{"compound": "aqueous [TiOCl₂(OH)₂]²⁻ ion", "system": "distorted trigonal bipyramidal, singlet", "method": "B3LYP-D4/C-PCM with no outer waters", "O-H bond length of the most positive H [Å]": 0.968, "zero-point energy [kJ/mol]": 77.3, "coordination number of Ti": 5}
{"compound": "[AuCl(H₂O)] in water", "system": "singlet with a linear ligand arrangement", "method": "B3LYP-D4/C-PCM with no outer waters", "O-H bond length of the most positive H [Å]": 0.974, "zero-point energy [kJ/mol]": 67.8, "coordination number of Au": 2}
{"compound": "aqueous species TiF(OH)₄⁻", "system": "trigonal-bipyramidal geometry, singlet state", "method": "B3LYP-D4/C-PCM with no outer waters", "O-H bond length of the most positive H [Å]": 0.970, "zero-point energy [kJ/mol]": 137.3, "coordination number of Ti": 5}
{"compound": "aqueous [Al(C2H3O2)(OH)(H2O)4]⁺", "system": "octahedral, singlet, ligand bound by 1 carboxyl O; ligand, in any protonation state: acetate", "method": "B3LYP-D4/C-PCM with no outer waters", "O-H bond length of the most positive H [Å]": 0.972, "zero-point energy [kJ/mol]": 436.7, "coordination number of Al": 6}
{"compound": "aqueous [MoO₃(H₃SiO₄)₂(H₂O)]²⁻ ion", "system": "distorted octahedral, singlet, ligand bound by 2 O, protonated at O ×6; ligand, in any protonation state: silicate", "method": "B3LYP-D4/C-PCM with no outer waters", "O-H bond length of the most positive H [Å]": 0.969, "zero-point energy [kJ/mol]": 341.4, "coordination number of Mo": 6}
{"compound": "[CrO₂Cl(OH)] in water", "system": "tetrahedral, spin multiplicity 1", "method": "B3LYP-D4/C-PCM with no outer waters", "O-H bond length of the most positive H [Å]": 0.980, "zero-point energy [kJ/mol]": 57.1, "coordination number of Cr": 4}
{"compound": "[Sb(OH)₃] in water", "system": "trigonal pyramidal, spin multiplicity 1", "method": "B3LYP-D4/C-PCM with no outer waters", "O-H bond length of the most positive H [Å]": 0.972, "zero-point energy [kJ/mol]": 98.9, "harmonic wavenumber of the symmetric stretch of the bonds to Sb [cm-1]": 568, "coordination number of Sb": 3}
{"compound": "aqueous [Zr(C2O4)2(H2O)4]", "system": "square antiprismatic, singlet, ligand bound by 4 carboxyl O; ligand, in any protonation state: oxalate", "method": "B3LYP-D4/C-PCM with no outer waters", "O-H bond length of the most positive H [Å]": 0.972, "zero-point energy [kJ/mol]": 401.0, "coordination number of Zr": 8}